DFT results

When Sb2Te2O7 [C2/m] is calculated with DFT-r2SCAN, the energy of formation is -1.14 eV per atom.